{"formula": "amorphous In-Zn oxide (In:Zn = 1:5)", "case": "O atom (bonded to 4 Zn; 2.92 Å from the defect) at an O vacancy holding one H (charge -1; as H on metal; the missing O was bonded to 4 Zn; nearest metals Zn at 1.7 Å, Zn at 1.8 Å, Zn at 1.9 Å, Zn at 2.1 Å and Zn at 3.2 Å)", "xc": "HSE06 on r2SCAN geometries", "remark": "such values missed their lab check; a learned potential made the glass; it may ionize in a larger cell; metals trap two of the electrons, and in HSE06 such forms are almost never as stable as charge +1", "¹⁷O quadrupole coupling C_Q (eQV_zz/h) [MHz]": -1.40}
{"formula": "non-crystalline In–Ga–Zn oxide with [In]:[Ga]:[Zn] = 1:2:1", "case": "O atom (neighbours Ga at 1.86 Å (which has 5 O), Ga at 1.87 Å (4 O), Zn at 1.92 Å (4 O); 3.73 Å from the defect) at interstitial H (charge -1; as H on metal; nearest metals Zn at 1.6 Å, Ga at 1.9 Å, Ga at 3.0 Å, Ga at 3.1 Å and Ga at 3.2 Å)", "xc": "DFT (r2SCAN)", "remark": "not checked against measurements; a learned potential made the glass; usually not the lowest form at this charge; without the cell's charged background, about 0.2 eV higher per unit of positive charge; with the core hole its sign may differ", "initial-state oxygen 1s core-electron binding energy minus its mean value in the film without defects [eV]": -0.54, "initial-state O 1s core-level binding energy shift relative to the same atom in the defect-free structure [eV]": -0.42}
{"formula": "hexagonal B₂Zr", "sg": "P6/mmm, #191", "case": "AlB2-type structure, in tension along [0001], other stresses relaxed", "xc": "DFT (r2SCAN)", "minimum eigenvalue of the acoustic tensor at 25% tensile strain [GPa]": 52.4}
{"formula": "interface between Si₂N₂O and Si(001)", "case": "Si dangling bond (backed by three Si, a centre of the Pb family) with N in place of the Si near the interface, 0.9 Å into the Si from interface 1", "xc": "hybrid DFT (HSE06)", "remark": "one site in one model", "net spin moment of the cell at charge 0 [μ_B]": 0.00, "nearest-neighbour distance of the N atom (N–Si), q = 0 [Å]": 1.850, "IAO charge of the N atom, charge state 0 [e]": -0.95}
{"formula": "cubic SeZn", "case": "complex formed by interstitial H and interstitial H, charge 0, D2d symmetry, local vibrational mode: the 2nd highest of 3, mainly a rattling of the whole H2 molecule, 2-fold degenerate", "xc": "PBEsol at r2SCAN's lattice", "harmonic frequency calculated in the 64-atom host supercell with one k-point [cm-1]": 643}
{"formula": "fluorinated (1̄11) facet of m-HfO₂ carrying 18.3 F per square nanometre", "case": "reaction Hf* + 4 F* + CH3OH(g) → Hf vacancy + HfF3(OCH3)(g) + HF(g) at a top Hf atom (originally bonded to 6 F; already out on the surface, 6.3 Å from its lattice site), in a rebuilt form of the surface, 1.31 nm² cell", "xc": "r2SCAN+rVV10", "remark": "this method missed its lab check on which materials etch; the surface has many rebuilt forms, and lower ones may exist; the surface is metastable, as it has a lower form", "overall reaction energy per removed atom [eV]": 2.96}
{"formula": "polar orthorhombic (Pca21) HfO₂ with Y on 12.5% of the cation sites and compensating vacancies on 3.12% of the O sites", "case": "(111) film at +2% biaxial strain, one quasi-random Hf28Y4O62 cell, uniform polarization reversal with oxygen crossing the cation planes, through Pbcm", "xc": "DFT (r2SCAN)", "remark": "the same calculation in r2SCAN+rVV10 missed its lab check; real films switch at far lower fields", "theoretical intrinsic coercivity from the steepest slope of the polarization-reversal path, forward [MV/cm]": 22.6, "backward-switching intrinsic Ec, from the steepest gradient of the energy–polarization path [MV/cm]": 30.2}
{"formula": "HfO2", "sg": "Pca21", "case": "Sr on Hf's site next to Sr on Hf's site, in its lowest form at each charge", "xc": "DD-r2SCAN", "remark": "not checked against measurements", "trace of the relaxation volume tensor for q = -2, EF at the VBM [Å3]": 29.3, "relaxation volume for q = -2, EF at the CBM [Å3]": 25.7, "slope of defect formation energy vs. (001) biaxial tensile strain, charge state -2, Fermi level at VBM [meV/%]": -525, "dE^f/dε under [100] uniaxial tension, charge state -2, EF = EV [meV/%]": -75}
{"formula": "Be-doped antipolar orthorhombic Pbca ZrO₂ with 3.12% Be on the cation sites and 1.56% charge-compensating O vacancies on the O sites", "case": "clamped to the polar phase's (001) plane at 0% biaxial strain, in its own lowest orientation, one quasi-random Zr31BeO63 cell", "xc": "DFT (r2SCAN)", "remark": "not checked against measurements", "smallest pseudocubic lattice constant [Å]": 5.036, "middle pseudocubic lattice parameter [Å]": 5.089, "longest edge of the pseudocubic cell [Å]": 5.286}
{"formula": "hexagonal Si₃Ti₅", "sg": "P6₃/mcm, #193", "case": "V_Si–Br complex, Br next to 9 Ti and 2 Si", "xc": "DFT (r2SCAN)", "Br vibrational energy ħω (lowest of three modes, frozen host lattice) [meV]": 17, "ħω_2 of Br in the frozen host (ω1 ≤ ω2 ≤ ω3) [meV]": 22, "energy of the highest of the three local vibrational modes of Br in a frozen host lattice [meV]": 26}
{"formula": "wurtzite GaN", "case": "complex formed by a B-for-Ga substitution and a Ca-for-Ga substitution, charge -1, Cs symmetry, local vibrational mode: the 7th highest of 8 found about its light atoms, in a phonon gap", "xc": "DFT (r2SCAN)", "remark": "its lab check passed, but had no case like this; the structure may be metastable in r2SCAN", "harmonic vibrational frequency [cm-1]": 450, "mode wavenumber in the harmonic approximation (defect B as B-10 rather than B-11) [cm-1]": 454}
{"formula": "p(2×2)-O/Ir(111) (0.25 ML, fcc hollow)", "case": "O atom (bonded to W) of intact adsorbed WOCl4, coverage 0.98 per nm²", "xc": "r2SCAN on r2SCAN+rVV10 geometries", "remark": "partly dissociated, with a bond stretched by over 18%; at best metastable, as a reacted form is lower; a bond of the surface opens", "Q_Bader of O (ground state) [e]": -0.76, "final-state partial charge on O from Bader analysis, including the charge of the core hole [e]": -0.54, "number of electrons gained by the adsorbate on core-hole formation from Bader analysis, which overestimates the charge transfer": 0.78}
{"formula": "TiN(111) with a full NH adlayer extending the nitrogen sublattice", "case": "surface N atom (bonded to 3 Ti, and to Ti of the adsorbate; 0.1 Å above the adsorbate-free surface's top heavy atom) beside the adsorbed product of the step N-H* + TiF4 → N-TiF3* + HF, coverage 1.08 per nm²", "xc": "RPBE ΔSCF on r2SCAN+rVV10 geometries", "remark": "its lab check passed, but had no case like this; an idealized termination; the product may have lower forms", "N 1s BE (vs. EF, one-point calibration to experiment) [eV]": 396.47, "N 1s binding energy shift relative to the substrate peak [eV]": -0.75}
{"formula": "silylated alpha-cristobalite SiO₂ (101) surface, 2.4 O-SiMe3 and 2.4 OH per square nanometer", "case": "etch step (*O)Si(CH3)3 + HF(g) + MeOH(g) → (*O)SiF(CH3)2 + CH3OH(g) + CH4(g) (HF replacing CH3, with MeOH as the proton's relay), 1.63 nm² cell", "xc": "r2SCAN+rVV10", "remark": "not checked against measurements; a better way to the gas may need less", "energy to desorb both gaseous products [eV]": 0.95}
{"formula": "O vacancy complexed with NH near the Al₂O₃-Si(001) interface", "case": "0.2 Å into the amorphous Al2O3 from interface 1, the upper (001) face of Si against Al2O3", "xc": "hybrid DFT (HSE06)", "remark": "one site in one model; one charge is only metastable; the passivant doesn't stay bonded at the defect; its rebonding leaves an atom further out short of a bond; this method missed its lab check", "(0/-1) charge transition level above the Si VBM [eV]": 1.85, "(0/-2) charge transition level above the Si VBM [eV]": 1.61, "(-1/-2) charge transition level above the Si VBM [eV]": 1.37}
{"formula": "bare monoclinic ZrO2(001)", "case": "etch step CH2F2(g) → CH2F (on 1 O and 1 Zr) + F (on 2 Zr), with the surface's Zr-O parted (CH2F2 breaking its C-F bond), 1.07 nm² cell", "xc": "r2SCAN+rVV10", "remark": "not checked against measurements; the surface is metastable, as it has a lower form", "Ea from the adsorbed state [eV]": 1.14, "transition-state energy vs. reactants at infinite separation [eV]": 0.35, "activation barrier in the reverse direction [eV]": 3.76}